DFT results

[harmonic transition-state theory on RPBE//rev-vdW-DF2] (CH3)2NNH2* → CH3N(CH2)NH2* + H* on Ir(111) precovered with 2.9 CH2CHCH2/nm², 1.03 nm² surface supercell (remark: the layer rearranges into a higher form than its reference, and a lower one may exist; any barrier to entering the layer is left out; may be too fast, as any rise to the separated fragments isn't counted): log10(reaction probability per collision from the gas) at 300 °C, site blocking by the layer ignored = -18.0
[r2SCAN+rVV10] ferroelectric o-phase (Pca21) ZrO2 (111) layer between two grounded Ru (0001) contacts, 6 cation planes thick, hcp Ru strained to fit the film, abrupt single-domain model, polarization counted from cubic fluorite, with 1/2 F added for each outermost cation at its top interface, polarized toward the top interface (remark: not checked against measurements; the film became distorted at an interface): film-center-to-bulk ratio of out-of-plane polarization = 126 %